First-principles data

We ran DFT-PBEsol on TiFeCoIn in F-43m and found that its volume per atom is 13.3 A^3/atom.
We ran DFT-PBEsol on cubic Ag₃TaTe₄ in P4̄3m and found that its volume per atom is 31.4 A^3/atom.